Computed values

DFT (PBEsol) gives Np<sub>2</sub>NSb (No. 166) an a of 3.333 Å and a length of lattice vector c of 23.88 Å. HSE06 hybrid DFT gives SrZnOTe (No. 186) an a of 4.183 Å, a length of lattice vector c of 12.47 Å, a mass per unit volume of 5.214 g/cm^3, an average nearest-neighbor distance of 2.234 Å and a shortest interatomic distance d<sub>min</sub> of 1.897 Å. rVV10 gives Cd at the vanadium position in 1T-vanadium diselenide (1 out of 9) an a of 3.490 Å, a length of lattice vector c of 6.000 Å, a mean distance between the dopant and its 6 nearest neighbours of 2.730 Å and a per-atom volume change ΔV/V<sub>0</sub> of 1.399 %. r2SCAN meta-GGA predicts that Cu at the Ta position in alpha-tantalum hemicarbide (1 out of 18) has an a of 3.103 Å, a length of lattice vector c of 4.928 Å, a mean distance between the dopant and its 3 nearest neighbours of 2.290 Å and a per-atom volume change ΔV/V<sub>0</sub> of -0.760 %. HSE06 hybrid DFT gives O substituting for F in NaInTiF6 (P312) (1 in 18) an a of 5.722 Å, a length of lattice vector c of 5.690 Å, an average distance from the dopant site to its nearest neighbor of 1.795 Å and a per-atom volume change ΔV/V<sub>0</sub> of -1.416 %. r2SCAN meta-GGA predicts that Mg substituting for In (site 2 of 2) in Ti2In5 (P4/mbm) (1 in 20) has an a of 10.04 Å, a length of lattice vector c of 2.984 Å, a mean distance between the dopant and its 10 nearest neighbours of 3.056 Å and a per-atom volume change ΔV/V<sub>0</sub> of 0.059 %. r2SCAN meta-GGA predicts that Pd at the Nb position in NbRh<sub>3</sub> (No. 221) (Pd doping level: 12.5%) has an a of 3.863 Å, a mean distance between the dopant and its 12 nearest neighbours of 2.740 Å and a per-atom volume change ΔV/V<sub>0</sub> of -0.239 %. r2SCAN meta-GGA gives Ta2NbIr (P42/mmc) an a of 5.160 Å and a length of lattice vector c of 5.110 Å. r2SCAN meta-GGA predicts that Cd<sub>8</sub>Zn<sub>8</sub>SeO<sub>15</sub> (No. 160) has an a of 6.794 Å and a length of lattice vector c of 34.65 Å. DFT (PBEsol) gives a (110) film of Zr<sub>2</sub>Al<sub>3</sub> (~9 Å thick ({210} of the parent cubic lattice)) an a of 4.158 Å, a lattice constant b of 9.355 Å, an average nearest-neighbor distance of 2.823 Å and a separation of the outermost nuclei along the surface normal of 8.295 Å. r2SCAN meta-GGA gives FePdNi<sub>4</sub> (No. 12) an a of 8.027 Å, a lattice constant b of 3.560 Å, a length of lattice vector c of 5.119 Å, a mass per unit volume of 9.515 g/cm^3, an average nearest-neighbor distance of 2.488 Å and a lattice parameter β (conventional cell) of 108.7 °. r2SCAN meta-GGA gives Sn at the Ge position in SrInGeH (No. 156) (1 out of 9) an a of 4.458 Å, a length of lattice vector c of 5.175 Å, a mean distance between the dopant and its 3 nearest neighbours of 2.776 Å and a per-atom volume change ΔV/V<sub>0</sub> of 1.474 %. DFT (PBEsol) predicts that CsBiH (No. 2) has an a of 5.194 Å, a lattice constant b of 6.036 Å, a length of lattice vector c of 7.259 Å, a mass per unit volume of 5.503 g/cm^3, an average nearest-neighbor distance of 2.272 Å and an average distance between Cs and its 3 nearest neighbours of 3.229 Å. r2SCAN meta-GGA gives Ag at the Zn position (site 3 of 3) in Cd<sub>3</sub>Zn<sub>3</sub>S<sub>4</sub>Te<sub>2</sub> (No. 156) (1 out of 12) an a of 4.150 Å, a length of lattice vector c of 20.49 Å, a mean distance between the dopant and its 4 nearest neighbours of 2.653 Å and a per-atom volume change ΔV/V<sub>0</sub> of 0.331 %. r2SCAN meta-GGA predicts that Cu substituting for Ag in Fr2AgF6 (Fm-3m) (1 in 4) has an a of 9.235 Å, a mean distance between the dopant and its 6 nearest neighbours of 1.864 Å and a per-atom volume change ΔV/V<sub>0</sub> of -0.098 %. r2SCAN meta-GGA gives La at the vanadium position in B2 VRu (No. 221) (1 out of 16) an a of 3.030 Å, a mean distance between the dopant and its 8 nearest neighbours of 2.833 Å and a per-atom volume change ΔV/V<sub>0</sub> of 4.405 %. r2SCAN meta-GGA predicts that KNaTiF<sub>6</sub> (No. 149) has an a of 5.631 Å and a length of lattice vector c of 5.374 Å. r2SCAN meta-GGA predicts that In substituting for Hg in CsNaHgS2 (Cmme) (1 in 6) has an a of 6.572 Å, a lattice constant b of 14.94 Å, a length of lattice vector c of 6.362 Å, a mean distance between the dopant and its 2 nearest neighbours of 2.462 Å and a per-atom volume change ΔV/V<sub>0</sub> of 1.547 %. r2SCAN meta-GGA gives Pd9Au2Ag (P4/mmm) an a of 3.958 Å and a length of lattice vector c of 11.88 Å. r2SCAN meta-GGA predicts that Cd at the Pd position in Pd<sub>4</sub>Ag<sub>3</sub>Cu (No. 12) (1 out of 16) has an a of 5.616 Å, a lattice constant b of 5.616 Å, a length of lattice vector c of 8.336 Å, a mean distance between the dopant and its 12 nearest neighbours of 2.821 Å and a per-atom volume change ΔV/V<sub>0</sub> of 0.911 %. r2SCAN meta-GGA gives Ta<sub>2</sub>Cu (No. 69) an a of 3.582 Å, a lattice constant b of 4.241 Å, a length of lattice vector c of 12.64 Å, a mass per unit volume of 14.71 g/cm^3, an average nearest-neighbor distance of 2.698 Å and an average distance between Ta and its 14 nearest neighbours of 2.969 Å. DFT (PBEsol) predicts that Sc at the Sr position in cubic strontium ferrate(IV) (1 out of 7) has an a of 3.775 Å and a per-atom volume change ΔV/V<sub>0</sub> of -0.633 %. r2SCAN meta-GGA gives Cd substituting for In (site 2 of 3) in Ag3CuIn4Te8 (P-4) (1 in 8) an a of 6.391 Å, a length of lattice vector c of 12.91 Å, a mean distance between the dopant and its 4 nearest neighbours of 2.830 Å and a per-atom volume change ΔV/V<sub>0</sub> of -0.475 %. r2SCAN meta-GGA predicts that Fe on a lattice site in platinum (No. 225) (1 out of 27) has an a of 3.935 Å, a mean distance between the dopant and its 12 nearest neighbours of 2.741 Å and a per-atom volume change ΔV/V<sub>0</sub> of -0.420 %.